Computed values

Q: What does rev-vdW-DF2 give for a nanosheet of ordered W0.5Mo0.5S1.5Te0.5 (Cm, no. 8) (2 monolayers) (remark: doubtful)?
A: The E_vac − E_VBM is 6.06 eV.

Q: What does PBEsol give for a Mo dopant on a Nb site (Mo_Nb) (3-fold site) in AlNb4C3 MAX phase (Mo doping level: 4.17%)?
A: The density of states within about 0.4 eV of the Fermi energy is 0.321 states/eV per atom.

Task: estimate the r2SCAN result for a Pd dopant on a Rh site (Pd_Rh) in RhNb (P4/mmm, no. 123) (Pd doping level: 25%).
Answer: lattice parameter a 2.832 angstrom, c-axis lattice parameter 3.920 angstrom, average of the 12 shortest interatomic distances from the doping site 2.812 angstrom and relative change in volume per atom 0.561 %

Task: estimate the LDA result for antiperovskite Sr3NBi.
Answer: volume per atom 26.6 Å3/atom

Task: estimate the HSEsol result for a (1 1 0)-oriented surface of Al5Ni2CoRu2 (P4mm, no. 99) (slab thickness = 6.2 Å).
Answer: calculated VBM–CBM gap 0.00 eV

Task: estimate the HSE06 result for a neutral Sb-on-Sr antisite defect (Sb_Sr) (site 1 of 2) in BiSr8Sb5 (I-4, no. 82) (28-atom supercell).
Answer: density of states within about 0.4 eV of the Fermi energy 0.471 states/eV per atom

Task: estimate the r2SCAN result for a Sb dopant on an As site (Sb_As) in ordered RbSr0.5Ca0.5As (P-4m2, no. 115) (substitution level 1/8).
Answer: lattice parameter a 5.333 angstrom, c-axis lattice parameter 8.053 angstrom, average of the 4 shortest interatomic distances from the doping site 3.235 angstrom and relative change in volume per atom 2.189 %

Q: What does HSE06 give for a (1 1 0)-oriented surface of InZnY2 (Fm-3m, no. 225) (slab thickness = 12.8 Å) (remark: doubtful)?
A: The density of states within about 0.2 eV of the Fermi energy is 0.801 states/eV per atom.

Task: estimate the HSE06 result for a Bi dopant on an As site (Bi_As) (site 3 of 5) in ordered In0.5Ga0.5P0.375As0.625 (Pm, no. 6) (substitution level 1/10).
Answer: calculated widest band gap in the vicinity of the Fermi level 0.666 eV and calculated energy gap between occupied and unoccupied states 0.666 eV

Q: What does r2SCAN give for Zr substituting for Ti in Hf2TiGeO8 (Pmmm) (1 in 4)?
A: The lattice parameter a is 3.093 angstrom, the b is 6.599 angstrom, the c-axis lattice parameter is 6.688 angstrom, the average of the 6 shortest interatomic distances from the doping site is 2.079 angstrom and the relative change in volume per atom is 1.400 %.

Q: What does r2SCAN-L give for a neutral Sc monovacancy (V_Sc) in Pt5ScP (P4/mmm, no. 123) (28-atom host supercell, chemical potentials taken from the elemental phases) (remark: doubtful: it includes the strain energy of another functional's geometry)?
A: The E_f is 4.66 eV.

Task: estimate the r2SCAN result for AgK2Fr3P2 (R-3m, no. 166).
Answer: ΔEf -0.31 eV atom⁻¹

Task: estimate the HSE06 result for the (110) surface of Pt2Pd4In (C2/m) (10.7 Å film).
Answer: calculated VBM–CBM gap 0.00 eV

Q: What does r2SCAN+rVV10 give for Mn2AlSi (P4/mmm)?
A: The ΔEf is -0.23 eV atom⁻¹.

Q: What does SOGGA give for a neutral Ga-on-Ir antisite (8-fold site) in La3Ir3Ga2 (P21/m) (32-atom cell)?
A: The density of states within about 0.4 eV of the Fermi energy is 0.674 states/eV per atom.

Task: estimate the PBEsol result for a (1 1 0)-oriented surface of MoTa5 (P4/mmm, no. 123) (slab thickness = 4.6 Å).
Answer: density of states within about 0.2 eV of the Fermi energy 1.425 states/eV per atom